Task: estimate the transition-state theory on HSE06-D3(BJ)//r2SCAN+rVV10 result for the reaction NH3(g) + CH3* → NH2* + CH4(g) (exchange with a surface group; the molecule's H atom bonds to the surface group's C atom, and the rest of the molecule stays on the surface) at a surface Ga atom on otherwise H-covered GaN(0001), with one Si atom in the nearest like top site that isn't bonded to the site (H on three top atoms in four, a neighbouring Ga bears H, 1.05 nm² cell) (remark: not checked against measurements).
Answer: base-10 logarithm of the per-site rate (s⁻¹, per free site) of barrier crossing from the gas at 1 Torr and 700 °C 4.1, base-10 logarithm of the per-site rate (s⁻¹, per free site) of barrier crossing from the gas at 1 Torr and 900 °C 3.8, base-10 logarithm of the per-site rate (s⁻¹, per free site) of barrier crossing from the gas at 1 Torr and 1100 °C 3.6, log k (base 10, s⁻¹) referenced to the adsorbed state, T = 700 °C 5.4, log k (base 10, s⁻¹) referenced to the adsorbed state, T = 900 °C 6.7 and log k (base 10, s⁻¹) referenced to the adsorbed state, T = 1100 °C 7.6

Q: What does transition-state theory on RPBE//r2SCAN+rVV10 give for the etch step (*O)3Si(OCH3) + HF(g) → (*O)3SiF + CH3OH(g) (HF replacing OCH3) on hydroxylated (101) face of α-cristobalite (SiO2) bearing 4.9 Q³ silanols per nm² (1.63 nm² cell) (remark: r2SCAN+rVV10 missed its lab check on barriers)?
A: The log10 reaction rate (s⁻¹ per free site, from gas, 1 Torr, 250 °C) is -7.8, the log10 reaction rate (s⁻¹ per free site, from gas, 1 Torr, 600 °C) is -3.8, the decadic logarithm of the barrier-crossing rate constant in s⁻¹ from the adsorbed state at 25 °C is -11.1, the decadic logarithm of the barrier-crossing rate constant in s⁻¹ from the adsorbed state at 250 °C is -1.1 and the decadic logarithm of the barrier-crossing rate constant in s⁻¹ from the adsorbed state at 600 °C is 4.3.

Task: estimate the transition-state theory on rev-vdW-DF2//r2SCAN+rVV10 result for the reaction N-H* + GaMe3 → N-GaMe2* + CH4 (first ligand exchange) on Si(100)-2×1 surface with one NH2 and one H per dimer and all NH2 groups aligned on one side of the row (1.18 nm² cell) (remark: r2SCAN+rVV10 missed its lab check on barriers).
Answer: log10 reaction rate (s⁻¹ per free site, from the gas, 1 Torr, 100 °C) -3.8, log10 reaction rate (s⁻¹ per free site, from the gas, 1 Torr, 200 °C) -3.0, log10 reaction rate (s⁻¹ per free site, from the gas, 1 Torr, 300 °C) -2.4, log10 reaction rate (s⁻¹ per free site, from the gas, 1 Torr, 400 °C) -2.0, decadic logarithm of the unimolecular rate constant (s⁻¹) for reaction of the adsorbed complex at 100 °C -0.9 and decadic logarithm of the unimolecular rate constant (s⁻¹) for reaction of the adsorbed complex at 200 °C 2.3

Task: estimate the transition-state theory on HSE06-D3(BJ)//r2SCAN+rVV10 result for the etch step (*Ge)2(*SiH)Ge(OH) + H2O(g) → (*Ge)(*SiH)Ge(OH)2 + *GeH (H2O breaking the Ge-Ge back bond) on (100)-oriented Si0.5Ge0.5 with a 2×1 surface whose dimer atoms each carry one H (1.22 nm² cell) (remark: r2SCAN+rVV10 missed its lab check on barriers; one random arrangement of the alloy).
Answer: log10 reaction rate (s⁻¹ per free site, from gas, 1 Torr, 25 °C) -19.3, log10 reaction rate (s⁻¹ per free site, from gas, 1 Torr, 250 °C) -10.4, log10 reaction rate (s⁻¹ per free site, from gas, 1 Torr, 600 °C) -5.5, decadic logarithm of the barrier-crossing rate constant in s⁻¹ from the adsorbed state at 25 °C -16.6, decadic logarithm of the barrier-crossing rate constant in s⁻¹ from the adsorbed state at 250 °C -4.9 and decadic logarithm of the barrier-crossing rate constant in s⁻¹ from the adsorbed state at 600 °C 1.4

Task: estimate the transition-state theory on r2SCAN+rVV10 result for the reaction N2(g) → N2* (addition to dangling bonds; one N atom bonds to each site) at an atom of a step's edge and a top atom bonded to it (bare Si and bare C) on otherwise H-terminated 4H-SiC(000-1) with bilayer steps (2.62 nm² cell) (remark: this method missed its lab check on barriers).
Answer: base-10 logarithm of the per-site rate (s⁻¹, per free site) of barrier crossing from the gas at 1 Torr and 1100 °C -1.9, base-10 logarithm of the per-site rate (s⁻¹, per free site) of barrier crossing from the gas at 1 Torr and 1350 °C -1.2 and base-10 logarithm of the per-site rate (s⁻¹, per free site) of barrier crossing from the gas at 1 Torr and 1600 °C -0.7

Task: estimate the transition-state theory on RPBE//r2SCAN+rVV10 result for the ligand transfer F* + SOCl2 → Cl* + SOFCl, which hands Cl to a top Hf atom (originally bonded to 6 F) on (100) HfF4 (1.52 nm² cell) (remark: r2SCAN+rVV10 missed its lab check on barriers; a higher saddle may lie on the way; a lower path may exist; the products lie above the transition state).
Answer: log10 of the rate per empty site in s⁻¹ for gas-phase reactant at 1 Torr crossing the barrier at 150 °C -13.9, log10 of the rate per empty site in s⁻¹ for gas-phase reactant at 1 Torr crossing the barrier at 250 °C -11.2 and log10 of the rate per empty site in s⁻¹ for gas-phase reactant at 1 Torr crossing the barrier at 350 °C -9.3

Q: What does transition-state theory on HSE06-D3(BJ)//r2SCAN+rVV10 with a ωB97M-V cluster correction give for the etch step (*Ge)2GeCl2 + Cl2(g) → (*Ge)GeCl3 + *GeCl (Cl2 breaking the Ge-Ge back bond; once the site has reacted with 1 Cl2) on Cl-terminated Ge(100)-(2×1), one Cl per dimer atom (1.28 nm² cell) (remark: r2SCAN+rVV10 missed its lab check on barriers; a lower path may exist; includes the strain of a crowded layer)?
A: The log10 of the rate per empty site in s⁻¹ for gas-phase reactant at 1 Torr crossing the barrier at 25 °C is -9.0, the log10 of the rate per empty site in s⁻¹ for gas-phase reactant at 1 Torr crossing the barrier at 250 °C is -4.1, the log10 of the rate per empty site in s⁻¹ for gas-phase reactant at 1 Torr crossing the barrier at 600 °C is -1.4, the common logarithm of the elementary-step rate constant in s⁻¹ at 25 °C, referenced to the adsorbed state is -2.8 and the common logarithm of the elementary-step rate constant in s⁻¹ at 250 °C, referenced to the adsorbed state is 3.4.

Task: estimate the transition-state theory on r2SCAN+rVV10 result for the etch step (*N)2(*NH)Si(CF3) + HCl(g) → (*N)2(*NH)SiCl + CHF3(g) (HCl replacing CF3) on β-Si3N4(0001) with 6.0 NH2 and 6.0 NH per nm² (1.50 nm² cell) (remark: this method missed its lab check on barriers).
Answer: log10 reaction rate (s⁻¹ per free site, from gas, 1 Torr, 25 °C) -28.4, log10 reaction rate (s⁻¹ per free site, from gas, 1 Torr, 250 °C) -14.9, log10 reaction rate (s⁻¹ per free site, from gas, 1 Torr, 600 °C) -7.5, decadic logarithm of the barrier-crossing rate constant in s⁻¹ from the adsorbed state at 25 °C -22.8 and decadic logarithm of the barrier-crossing rate constant in s⁻¹ from the adsorbed state at 250 °C -7.9

Q: What does transition-state theory on rev-vdW-DF2//r2SCAN+rVV10 give for the etch step *Ti + *NH2 + HF(g) → *Ti-F + NH3(g) (HF turning NH2 into NH3; once the site has reacted with 1 HF) on TiN(111), with a full layer of NH in the places of the next N (0.93 nm² cell) (remark: not checked against measurements; the products lie above the transition state)?
A: The log10 of the rate per empty site in s⁻¹ for gas-phase reactant at 1 Torr crossing the barrier at 25 °C is 4.2, the log10 of the rate per empty site in s⁻¹ for gas-phase reactant at 1 Torr crossing the barrier at 250 °C is 3.4, the log10 of the rate per empty site in s⁻¹ for gas-phase reactant at 1 Torr crossing the barrier at 600 °C is 3.0, the common logarithm of the elementary-step rate constant in s⁻¹ at 25 °C, referenced to the adsorbed state is 6.7, the common logarithm of the elementary-step rate constant in s⁻¹ at 250 °C, referenced to the adsorbed state is 8.9 and the common logarithm of the elementary-step rate constant in s⁻¹ at 600 °C, referenced to the adsorbed state is 10.0.

Task: estimate the transition-state theory on r2SCAN+rVV10 result for the ligand transfer O* + SO2Cl2 → O-SO2Cl* + Cl*, which hands Cl to a top Ti atom (originally bonded to 5 O) on clean anatase TiO2(101) (1.55 nm² cell) (remark: not checked against measurements).
Answer: log10 of the rate per empty site in s⁻¹ for gas-phase reactant at 1 Torr crossing the barrier at 150 °C -5.8, log10 of the rate per empty site in s⁻¹ for gas-phase reactant at 1 Torr crossing the barrier at 250 °C -4.7, log10 of the rate per empty site in s⁻¹ for gas-phase reactant at 1 Torr crossing the barrier at 350 °C -3.9, common logarithm of the elementary-step rate constant in s⁻¹ at 150 °C, referenced to the adsorbed state -1.5, common logarithm of the elementary-step rate constant in s⁻¹ at 250 °C, referenced to the adsorbed state 1.0 and common logarithm of the elementary-step rate constant in s⁻¹ at 350 °C, referenced to the adsorbed state 2.7

Task: estimate the transition-state theory on r2SCAN+rVV10 result for the reaction AsH3(g) + CH3* → AsH2* + CH4(g) (exchange with a surface group; the molecule's H atom bonds to the surface group's C atom, and the rest of the molecule stays on the surface) at a surface Ga atom on otherwise clean GaAs(111)A-2×2 (a neighbouring As bears H, 1.66 nm² cell) (remark: not checked against measurements).
Answer: base-10 logarithm of the per-site rate (s⁻¹, per free site) of barrier crossing from the gas at 1 Torr and 400 °C -1.9, base-10 logarithm of the per-site rate (s⁻¹, per free site) of barrier crossing from the gas at 1 Torr and 550 °C -1.1, base-10 logarithm of the per-site rate (s⁻¹, per free site) of barrier crossing from the gas at 1 Torr and 700 °C -0.6, log k (base 10, s⁻¹) referenced to the adsorbed state, T = 400 °C 4.7, log k (base 10, s⁻¹) referenced to the adsorbed state, T = 550 °C 6.0 and log k (base 10, s⁻¹) referenced to the adsorbed state, T = 700 °C 6.9

Q: What does transition-state theory on HSE06-D3(BJ)//r2SCAN+rVV10 give for the reaction SiH4(g) → SiH3* + H* (dissociative adsorption; SiH3 goes to the P atom and H to the In atom) at the two atoms of one dimer (bare In and bare P) on (2×4) mixed-dimer phase of the bare InP(001) surface (2.77 nm² cell) (remark: r2SCAN+rVV10 missed its lab check on barriers)?
A: The base-10 logarithm of the per-site rate (s⁻¹, per free site) of barrier crossing from the gas at 1 Torr and 400 °C is -0.8, the base-10 logarithm of the per-site rate (s⁻¹, per free site) of barrier crossing from the gas at 1 Torr and 550 °C is -0.1, the base-10 logarithm of the per-site rate (s⁻¹, per free site) of barrier crossing from the gas at 1 Torr and 700 °C is 0.4, the log k (base 10, s⁻¹) referenced to the adsorbed state, T = 400 °C is 6.4 and the log k (base 10, s⁻¹) referenced to the adsorbed state, T = 550 °C is 7.4.

Q: What does transition-state theory on HSE06-D3(BJ)//r2SCAN+rVV10 with a ωB97M-V cluster correction give for the reaction PH3(g) → PH2* + H* (dissociative adsorption; PH2 goes to the Ge atom and H to the Sn atom) at the two atoms of one dimer (bare Ge and bare Sn) on 2×1-reconstructed Ge(001), otherwise H-terminated (2.56 nm² cell) (remark: r2SCAN+rVV10 missed its lab check on barriers)?
A: The base-10 logarithm of the per-site rate (s⁻¹, per free site) of barrier crossing from the gas at 1 Torr and 300 °C is -0.9, the base-10 logarithm of the per-site rate (s⁻¹, per free site) of barrier crossing from the gas at 1 Torr and 400 °C is -0.4, the base-10 logarithm of the per-site rate (s⁻¹, per free site) of barrier crossing from the gas at 1 Torr and 500 °C is -0.1, the log k (base 10, s⁻¹) referenced to the adsorbed state, T = 300 °C is 1.1, the log k (base 10, s⁻¹) referenced to the adsorbed state, T = 400 °C is 2.7 and the log k (base 10, s⁻¹) referenced to the adsorbed state, T = 500 °C is 4.0.

Task: estimate the transition-state theory on HSE06-D3(BJ)//r2SCAN+rVV10 result for the reaction AsH3(g) → AsH2* + H* (dissociative adsorption) at the two atoms of one dimer (bare Si and bare Si) on clean silicon (001) 2×1 surface with one tin atom just beneath the site (2.36 nm² cell) (remark: r2SCAN+rVV10 missed its lab check on barriers).
Answer: base-10 logarithm of the per-site rate (s⁻¹, per free site) of barrier crossing from the gas at 1 Torr and 800 °C 4.5 and base-10 logarithm of the per-site rate (s⁻¹, per free site) of barrier crossing from the gas at 1 Torr and 1000 °C 4.3

Task: estimate the transition-state theory on r2SCAN+rVV10 result for the etch step O3(g) → O (on 2 C) + O2 (near the surface, with no covalent bond to it) (O3 breaking its O-O bond) on free sheet of graphene (1.30 nm² cell) (remark: not checked against measurements; its electronic state is in doubt).
Answer: log10 of the rate per empty site in s⁻¹ for gas-phase reactant at 1 Torr crossing the barrier at 25 °C -4.6, log10 of the rate per empty site in s⁻¹ for gas-phase reactant at 1 Torr crossing the barrier at 250 °C -1.8, log10 of the rate per empty site in s⁻¹ for gas-phase reactant at 1 Torr crossing the barrier at 600 °C -0.1, common logarithm of the elementary-step rate constant in s⁻¹ at 25 °C, referenced to the adsorbed state -0.7, common logarithm of the elementary-step rate constant in s⁻¹ at 250 °C, referenced to the adsorbed state 4.5 and common logarithm of the elementary-step rate constant in s⁻¹ at 600 °C, referenced to the adsorbed state 7.3

Task: estimate the transition-state theory on rev-vdW-DF2//r2SCAN+rVV10 result for the ligand transfer F* + SiCl2(CH3)2 → Cl* + SiFCl(CH3)2, which hands Cl to the added Zr atom (originally bonded to 6 F) on β-ZrF4(100) carrying one extra ZrF4 formula unit (1.54 nm² cell) (remark: r2SCAN+rVV10 missed its lab check on barriers).
Answer: log10 of the rate per empty site in s⁻¹ for gas-phase reactant at 1 Torr crossing the barrier at 150 °C -2.5, log10 of the rate per empty site in s⁻¹ for gas-phase reactant at 1 Torr crossing the barrier at 250 °C -2.1, log10 of the rate per empty site in s⁻¹ for gas-phase reactant at 1 Torr crossing the barrier at 350 °C -1.7, common logarithm of the elementary-step rate constant in s⁻¹ at 150 °C, referenced to the adsorbed state 4.3, common logarithm of the elementary-step rate constant in s⁻¹ at 250 °C, referenced to the adsorbed state 5.8 and common logarithm of the elementary-step rate constant in s⁻¹ at 350 °C, referenced to the adsorbed state 6.8

Q: What does transition-state theory on RPBE//r2SCAN+rVV10 give for the reaction In(CH3)3(g) → In(CH3)2* + CH3* (dissociative adsorption; In(CH3)2 goes to the N atom and CH3 to the Ga atom) at two bonded surface atoms (bare Ga and bare N) on clean GaN(11-20) surface (1.14 nm² cell) (remark: r2SCAN+rVV10 missed its lab check on barriers; a lower path may exist)?
A: The base-10 logarithm of the per-site rate (s⁻¹, per free site) of barrier crossing from the gas at 1 Torr and 1100 °C is -0.5 and the log k (base 10, s⁻¹) referenced to the adsorbed state, T = 700 °C is 11.7.